Computed values

Compound & Case & Theory & Remark & Result \\
\hline
wurtzite GaN with Be on 4.17% of the cation sites and O on 4.17% of the anion sites & stress-free, one quasi-random Ga46Be2N46O2 cell & HSE06 on r2SCAN+rVV10 geometries & this method missed its lab check & calculated band gap (counting any defect levels) 3.3 eV \\
non-polar orthorhombic (Pbcn) Hf0.5Zr0.5O2 with Gd on 6.25% of the cation sites and F on 3.12% of the anion sites & stress-free, one quasi-random Hf15Zr15Gd2O62F2 cell & r2SCAN meta-GGA & not checked against measurements; 4f levels left out & calculated band gap (counting any defect levels) 5.1 eV \\
rs-AlN with 12.5% Si and 4.17% charge-compensating vacancies on the cation sites & zero stress, one Al$_{40}$Si$_{6}$N$_{48}$ special quasirandom structure (SQS) & HSE06 on r2SCAN+rVV10 geometries & this method missed its lab check & calculated band gap (counting any defect levels) 5.4 eV \\
Ti-doped t-ZrO$_{2}$ (P42/nmc, 6.25% Ti on cation sites) & in-plane lattice fixed to the polar phase's (001) plane at -2% biaxial strain, most stable orientation of this phase, one Zr$_{30}$Ti$_{2}$O$_{64}$ special quasirandom structure & HSE06 on r2SCAN+rVV10 geometries & not checked against measurements & calculated band gap (counting any defect levels) 5.2 eV \\
3R-stacked bilayer MoSe$_{2}$ (AbA BcB) & anion sites in capitals, lowest plane first, at a biaxial strain of -2% & rev-vdW-DF2 with spin-orbit coupling & not checked against measurements & calculated band gap 1.1 eV \\
wurtzite AlN with Lu on 4.17% of the cation sites & stress-free, one quasi-random Al46Lu2N48 cell & r2SCAN+rVV10 & the same calculation in HSE06 missed its lab check & calculated band gap (counting any defect levels) 4.7 eV \\
(La, Ta)-codoped t-Hf$_{0.5}$Zr$_{0.5}$O$_{2}$ (P42/nmc) with dopants on 6.25% and 6.25% of cation sites, respectively & zero stress, one Hf$_{14}$Zr$_{14}$La$_{2}$Ta$_{2}$O$_{64}$ special quasirandom structure (SQS) & r2SCAN+rVV10 & not checked against measurements & calculated band gap (counting any defect levels) 4.3 eV \\
monoclinic (P21/c) HfO2 with Fe on 6.25% of the cation sites and compensating vacancies on 1.56% of the O sites & stress-free, one quasi-random Hf30Fe2O63 cell & DFT-LDA & not checked against measurements & calculated band gap (counting any defect levels) 0.7 eV \\
wurtzite GaN co-doped with Zn (16.7% of cation sites) and Si (16.7% of cation sites) & (0001) layer biaxially strained by +2%, one Ga$_{32}$Zn$_{8}$Si$_{8}$N$_{48}$ quasirandom cell, no configurational averaging & HSE06 on r2SCAN+rVV10 geometries & this method missed its lab check & calculated band gap (counting any defect levels) 2.6 eV \\
rock salt AlN with Zn on 8.33% of the cation sites and O on 8.33% of the anion sites & stress-free, one quasi-random Al44Zn4N44O4 cell & r2SCAN+rVV10 & the same calculation in HSE06 missed its lab check & calculated band gap (counting any defect levels) 4.9 eV \\
perovskite SrHfO3 with 1 Ca for Hf and 1 O vacancy in 8 formula units & lowest arrangement found, stress-free, space group P1 & HSE06 on r2SCAN+rVV10 geometries & not checked against measurements & calculated band gap 4.2 eV \\
wz-Al$_{0.67}$Sc$_{0.33}$N with a cation-site La concentration of 16.7% & (0001) layer biaxially strained by -3%, one Al$_{24}$Sc$_{16}$La$_{8}$N$_{48}$ quasirandom cell, no configurational averaging & r2SCAN+rVV10 & the same calculation in HSE06 missed its lab check & calculated band gap (counting any defect levels) 2.5 eV \\
180° (110) wall between ferroelectric domains of Pca21 orthorhombic HfO$_{2}$ & with the tetragonal pattern kept and the polar layers shifted by half a cell & r2SCAN+rVV10 & not checked against measurements & calculated band gap (of a single domain, on the supercell's k-mesh) 5.0 eV; calculated band gap (with the walls, on the supercell's k-mesh) 5.0 eV; valence band edge relative to a single domain's 0.04 eV; conduction band edge relative to a single domain's 0.03 eV \\
Ba-substituted polar orthorhombic HfO$_{2}$ with Ba on 3.12% of cation sites and 1.56% of the O sites vacant to compensate it & (001) layer under equibiaxial strain of +2%, one Hf$_{31}$BaO$_{63}$ special quasi-random cell, domain-wall-free polarization reversal through the tetragonal phase & HSE06 on r2SCAN+rVV10 geometries & the tetragonal structure is no minimum here, so the path may pass by others & calculated band gap (at the transition state) 5.7 eV \\
monolayer WS2 on a polar monolayer of CuBiP2S6 & 2×2 on 1×1 cells, the polar layer strained to fit, the polar layer's dipole towards WS2, which lies on its side with the Cu & HSE06 on r2SCAN+rVV10 geometries & not checked against measurements & calculated band gap 2.3 eV \\
polar orthorhombic (Pca21) ZrO2 with Ce on 12.5% of the cation sites, with the dopants clustered on neighbouring sites & stress-free, Zr28Ce4O64 cell, uniform polarization reversal with the polar and spacer layers swapping roles & HSE06 on r2SCAN+rVV10 geometries & - & calculated band gap (at the transition state) 4.0 eV \\